Calculated properties

* Rh6FeTa (P4/mmm): SevenNet-l3i5 (machine-learned potential) G_VRH 79.83 GPa, Young's modulus (Voigt–Reuss–Hill average) 214.7 GPa, elastic stiffness c11 375.2 GPa, elastic stiffness c12 138.1 GPa, elastic stiffness c13 187.0 GPa, elastic stiffness c33 302.3 GPa
* delta′-dititanium nitride: rSCAN near-Fermi-level density of states (DOS, window half-width ≈ 0.2 eV) 0.426 states/eV per atom